DFT results

[r²SCAN] cubic Y4MgIr (space group F-43m, no. 216): wavelength (dip in reflectance) = 620 nm, reflectance (dip in reflectance) = 53 %
[r²SCAN] ScPt6Ga (space group P4/mmm): wavelength (dip in reflectance) = 740 nm, reflectance (dip in reflectance) = 54 %
[r²SCAN] orthorhombic SrCaPdSi3 (space group Fmmm, no. 69): wavelength (dip in reflectance) = 440 nm, reflectance (dip in reflectance) = 35 %
[r²SCAN] tetragonal Ti4Fe3Pd (space group P4/mmm, no. 123): wavelength (dip in reflectance) = 440 nm, reflectance (dip in reflectance) = 46 %
[r²SCAN] AuHfN (space group Pmmn): wavelength (dip in reflectance) = 420 nm, reflectance (dip in reflectance) = 31 %
[r²SCAN] trigonal Ti2Ta6W (space group P-3m1, no. 164): wavelength (dip in reflectance) = 520 nm, reflectance (dip in reflectance) = 42 %
[r²SCAN] hexagonal Ba4Zn3Ge5 (space group P-6m2, no. 187): wavelength (dip in reflectance) = 520 nm, reflectance (dip in reflectance) = 37 %
[r²SCAN] tetragonal TaVSi (space group P4/nmm, no. 129): wavelength (dip in reflectance) = 740 nm, reflectance (dip in reflectance) = 51 %
[r²SCAN] V2WRu (space group P4/mmm): wavelength (dip in reflectance) = 400 nm, reflectance (dip in reflectance) = 57 %
[r²SCAN] cubic GdRuGa3 (space group Pm-3m, no. 221): wavelength (dip in reflectance) = 400 nm, reflectance (dip in reflectance) = 42 %
[r²SCAN] Y3CuIn5 (space group P-62m): wavelength (dip in reflectance) = 610 nm, reflectance (dip in reflectance) = 49 %
[r²SCAN] tetragonal ScRuPdAl (space group P4mm, no. 99): wavelength (dip in reflectance) = 410 nm, reflectance (dip in reflectance) = 40 %
[r²SCAN] monoclinic Hf6C3ON2 (space group C2/m, no. 12): wavelength (dip in reflectance) = 410 nm, reflectance (dip in reflectance) = 19 %
[r²SCAN+rVV10] trigonal Cs3Ag2CaBr9 (space group P-3m1, no. 164): wavelength (dip in reflectance) = 520 nm, reflectance (dip in reflectance) = 0.0 %
[r²SCAN] filled skutterudite TbFe4P12: wavelength (dip in reflectance) = 480 nm, reflectance (dip in reflectance) = 44 %
[r²SCAN] orthorhombic BaPdIn3 (space group Cmcm, no. 63): wavelength (dip in reflectance) = 480 nm, reflectance (dip in reflectance) = 43 %
[r²SCAN] W2Ir2PtB5 (space group Imm2): wavelength (dip in reflectance) = 530 nm, reflectance (dip in reflectance) = 46 %
[r²SCAN] cubic YRh2Sn (space group Fm-3m, no. 225): wavelength (dip in reflectance) = 530 nm, reflectance (dip in reflectance) = 39 %
[r²SCAN] Co (space group Im-3m): wavelength (dip in reflectance) = 610 nm, reflectance (dip in reflectance) = 33 %
[r²SCAN] tetragonal Sr2Cu4SbAs3 (space group P-4m2, no. 115): wavelength (dip in reflectance) = 620 nm, reflectance (dip in reflectance) = 28 %
[r²SCAN] orthorhombic ScMgRhIn3 (space group Pmma, no. 51): wavelength (dip in reflectance) = 410 nm, reflectance (dip in reflectance) = 54 %
[r²SCAN] tetragonal CaZn4Ge3 (space group P4/mmm, no. 123): wavelength (dip in reflectance) = 600 nm, reflectance (dip in reflectance) = 52 %
[r²SCAN] hexagonal Y3NiPt2In3 (space group P-62m, no. 189): wavelength (dip in reflectance) = 660 nm, reflectance (dip in reflectance) = 47 %
[r²SCAN] rhombohedral AgAuZn6 (space group R-3, no. 148): wavelength (dip in reflectance) = 650 nm, reflectance (dip in reflectance) = 65 %